DFT results

A (100) slab of In2GaP3 (No. 119) (6.1 Å thick layer) was studied in PBEsol, where its electron affinity (EA) equals 4.82 eV. Within PBE+D3(BJ), an atomically thin sheet of ordered GaTe0.5Se0.5 (No. 8) (2L) (remark: doubtful) is found to have an electron affinity (EA) of 3.89 eV. An atomically thin sheet of hexagonal GaTe (2L) was studied in PBEsol+D3(BJ), where its electron affinity (EA) equals 3.87 eV. An atomically thin sheet of SnBiSbTe4 was studied in HSE06, where its electron affinity (EA) equals 4.17 eV. Within LDA, the (10-10) surface of ZrSiC2 (P63mc) (8.5 Å film) is found to have an electron affinity (EA) of 3.22 eV. A (110) slab of zinc-blende GaP (No. 216) (9.7 Å thick layer) was studied in PBEsol, where its electron affinity (EA) equals 4.46 eV. In the lab, it shows an electron affinity of 3.45 eV (single crystal, (110) face, cleaved surface, approximate preliminary value, photoemission). An atomically thin sheet of Al3Se2S was studied in LDA, where its electron affinity (EA) equals 4.03 eV. Within PBE, a (100) slab of InAlO3 (No. 12) (6.3 Å thick layer) is found to have an electron affinity (EA) of 4.09 eV. Within PBE, a (110) slab of SiO2 (No. 82) (6.3 Å thick layer) is found to have an electron affinity (EA) of 4.71 eV. As measured, SiO2 (amorphous) has an electron affinity of 0.9 eV (300 K, approximate). An atomically thin sheet of Bi3SbTe6 (No. 6) (thickness 1 layer) was studied in PBEsol+D3(BJ), where its electron affinity (EA) equals 4.39 eV. Within LDA, an atomically thin sheet of pyrochroite H2MnO2 (No. 164) (3L) (remark: not the ground state) is found to have an electron affinity (EA) of 1.89 eV. A (11-20) slab of SnGe4C (No. 156) (3.9 Å thick layer) was studied in PBE, where its electron affinity (EA) equals 4.22 eV.